Simulation summary

Task: estimate the r2SCAN+rVV10 result for the reaction NH2(surface) + HBr(g) → Br(surface) + NH3(g) on rearranged NH₂- and NH-terminated amorphous Si₃N₄ surface in which 2.6 NH₂ groups per nm² have been replaced by bromine (1.16 nm² surface cell) (remark: not checked against measurements; its edge-sharing tetrahedra may be unusually reactive; one patch of a glass that a learned potential made).
Answer: mean differential reaction energy over the range from zero to this coverage -0.36 eV and average ΔE of reaction over the coverage range from 1.7 per nm² to the present coverage -0.18 eV

Q: What does DFT-r2SCAN give for the bcc Mo Σ9 (114)[11̄0] symmetrical tilt grain boundary containing Zn (substitutional solute on the Mo site, 1.19 atoms nm⁻²)?
A: The shortest Zn–Mo interatomic distance is 2.57 Å, the net Bader charge of the Zn solute atom is -0.48 e and the dilation normal to the GB plane relative to the clean GB is -0.06 Å.

Task: estimate the r2SCAN+rVV10 result for Si(nPr)(OMe)3 adsorbed on amorphous SiO2 with 4.1 Si-CH3 per nm² (not dissociated, surface concentration 0.69E14 cm-2) (remark: one small patch, and a learned potential made the glass).
Answer: net atoms-in-molecules (Bader) charge on the adsorbate 0.00 e and ΔE_vac on adsorption 0.05 eV

Task: estimate the ωB97M-V//ωB97X-D3(BJ) result for the gas-phase dissociation Al(vinyl)3⁻ → Al(vinyl)2⁻ + C2H3 (remark: not checked against measurements).
Answer: dissociation energy (T = 0 K) 2.96 eV